1. Ir4Si5 [P21/m, #11], r2SCAN-relaxed structure, b < a < c: HSE06 hybrid DFT average Fermi velocity 8.85 ×10⁵ m/s
2. YCuAl [P-62m, #189], r2SCAN-relaxed structure: r2SCAN with spin–orbit coupling average Fermi velocity 4.46 ×10⁵ m/s
3. TaBe3 [R-3m, #166], r2SCAN-relaxed structure: GGA-PBEsol average Fermi velocity 4.56 ×10⁵ m/s
4. Ba2MgIr4Ge4 [Cmcm, #63], r2SCAN-relaxed structure, b < a < c: LAK average Fermi velocity 3.39 ×10⁵ m/s
5. Heusler Cu2ZrIn, r2SCAN-relaxed structure: LAK average Fermi velocity 7.37 ×10⁵ m/s
6. KCu2Se2 [I4/mmm, #139], r2SCAN-relaxed structure: HSE06 hybrid DFT average Fermi velocity 5.04 ×10⁵ m/s
7. NaCl-type tin antimonide, r2SCAN-relaxed structure: HSE06 hybrid DFT (remark: without dispersion, so weakly bound layers or chains may lie too far apart) average Fermi velocity 16.4 ×10⁵ m/s
8. BaPdSi [P213, #198], r2SCAN-relaxed structure: LAK average Fermi velocity 4.76 ×10⁵ m/s
9. CoPdP [P4/nmm, #129], r2SCAN-relaxed structure: r2SCAN meta-GGA average Fermi velocity 4.22 ×10⁵ m/s
10. tetragonal trinickel phosphide, r2SCAN-relaxed structure: GGA-PBEsol average Fermi velocity 2.39 ×10⁵ m/s
11. beta-NbPt3, r²SCAN geometry, a < b < c setting: GGA-PBEsol average Fermi velocity 3.47 ×10⁵ m/s
12. LuNiSi2 [Cmcm, #63], r2SCAN-optimized geometry with lattice parameters a < c < b: GGA-PBEsol average Fermi velocity 6.59 ×10⁵ m/s
13. Lu3BC3 [Cmcm], r2SCAN structure, axes a < b < c: r2SCAN meta-GGA average Fermi velocity 4.78 ×10⁵ m/s
14. D022 niobium trialuminide, r2SCAN-relaxed structure: r2SCAN meta-GGA average Fermi velocity 4.23 ×10⁵ m/s
15. tetragonal pentatungsten trisilicide, r2SCAN-relaxed structure: HSE06 hybrid DFT average Fermi velocity 4.96 ×10⁵ m/s
16. D024 ZrPt3, r2SCAN-relaxed structure: LAK average Fermi velocity 6.07 ×10⁵ m/s